Calculated properties

HSE06 hybrid DFT gives InGa5Al4P6Sb4 (Cm, No. 8) a computed band gap of 0.40 eV.
r²SCAN+SOC gives the (100) Pt2CuAl surface (I4/mmm, No. 139) (9.9 Å film) a computed band gap of 0.00 eV.